Computed values

Formula; Space group; Theory; Volume [A^3/atom]
rhombohedral Ti2Ni3Rh3; R-3m, #166; r2SCAN; 12.9